Calculated properties

G0W0 from r2SCAN + r2SCAN relaxation energies run on GaAl3P4 (P-43m), Ta on Al's site, an ordered alloy (remark: spin-orbit coupling matters here, and is left out; less sure for a partly filled d or f shell; not converged with the cell's size; not checked against measurements) finished: (+2/+1) CTL above the VBM = 0.83 eV